First-principles data

Sr2TiZrO6 (P4/mmm) / PBEsol (remark: doubtful) / hole effective mass (harmonic mean over directions) 1.255 mₑ
Pb2MgSe2Te (P-3m1) / LDA / hole effective mass (harmonic mean over directions) 0.216 mₑ
In3Al2P4Sb (Cm) / PBEsol / hole effective mass (harmonic mean over directions) 0.316 mₑ
PbGeCl2I2 (R-3m) / optB88-vdW / hole effective mass (harmonic mean over directions) 1.593 mₑ